Simulation summary

We ran DFT-HSE06 on Sn₂Mn₂Y (I4/mmm) (with the lattice vectors of YMn₂Ge₂) and found that its computed bandgap is 0.00 eV.
When ordered AlAs₀.₂₅Sb₀.₇₅ (P3m1) is calculated with DFT-PBEsol, the computed bandgap is 0.25 eV.
When HgNa₂SiS₃Se (Cm) is calculated with RS-DDH, the computed bandgap is 2.40 eV.
We ran DFT-HSE06 on Fe₂YGeSi (I4mm) (biaxial ε∥ = +1.5%, (001) plane) (remark: doubtful: it relaxed to a cell whose proportions differ from the given one's by over 8%) and found that its computed bandgap is 0.00 eV.
When HfZr3STe7 (P3m1) is calculated with rev-vdW-DF2, the computed bandgap is 0.00 eV.
We ran DD-RSH-CAM on 2H-silicon carbide (P6₃mc) ([112̄0], [11̄00] shear strain component = +4.5%) and found that its computed bandgap is 3.29 eV. Measurements on unstrained SiC (2H, P63mc) find a band gap of 3.2 eV.
We ran DFT-r2SCAN on Al₅Cu₄Ru (P4/m) and found that its computed bandgap is 0.00 eV.
When Sn₂HfO₆ (P3̄1m) (uniaxial strain ∥ [0001]: +2.4%, transverse dimensions constant) is calculated with DFT-r2SCAN, the computed bandgap is 3.60 eV.
We ran HSE12s on CuRhIrTi (F4̄3m) and found that its computed bandgap is 0.00 eV.
We ran sX-LDA on Al₃Ga₂InP₆ (P4̄m2) (under 0.5 GPa) and found that its computed bandgap is 1.84 eV.
We ran optB88-vdW on MgZn2Sc2O6 (R3m) and found that its computed bandgap is 2.63 eV.
When ScAgGa2 (P4/mmm) is calculated with DFT-HSE06, the computed bandgap is 0.00 eV.
When ZnMg₂S₃ (P3̄m1) is calculated with WC, the computed bandgap is 1.52 eV.
When K2CaH3F (Immm) (-0.5% biaxial strain in the (001) plane) is calculated with DFT-HSE06, the computed bandgap is 4.44 eV.
When RhAl3 (P63/mmc) is calculated with DFT-HSE06, the computed bandgap is 0.00 eV.
When LiIr2 (Fd-3m) is calculated with DFT-HSE06, the computed bandgap is 0.00 eV.